First-principles data

γ-InSe (R3m) with N on 2% of the Se sites (3.4×10²⁰ cm⁻³) (bulk layered crystal, periodic array of neutral dopants, site beside 3 In (in its layer's lower half, along z), at the undoped r2SCAN+rVV10 lattice, site symmetry 3m, no spin-orbit coupling) was studied in LAK on r²SCAN+rVV10 geometries (remark: not checked against measurements; another form is close in energy, and other methods may prefer it; its carriers are neither clearly free nor bound; the valence band edge is ill-defined), where its computed mean energy of the minority-spin N p level in the gap (above the valence band edge) equals 0.17 eV, its computed bottom of the minority-spin N p level in the gap (above the valence band edge) equals 0.11 eV, its computed top of the minority-spin N p level in the gap (above the valence band edge) equals 0.20 eV, its filling of the minority-spin N p level in the gap equals 1.0 % and its share on N of the minority-spin N p level in the gap equals 37 %.